We ran HSE06 on Ca₃BiO₃Cl₃ (space group #62) and found that its high-frequency dielectric constant is 3.31, its refractive index (RI) is 1.82, its Δn is 0.033, its optical reflectivity at photon energies below Eg is 0.084 and its optical polarizability is 20.7 Å³ per formula unit.
We ran r²SCAN and r²SCAN+rVV10 on Ba₆Te₅S (space group #12) and found that its high-frequency dielectric constant is 5.27, its vibrational part of the static dielectric constant is 6.80, its refractive index (RI) is 2.29, its Δn is 0.002, its optical reflectivity at photon energies below Eg is 0.154 and its optical polarizability is 69.5 Å³ per formula unit.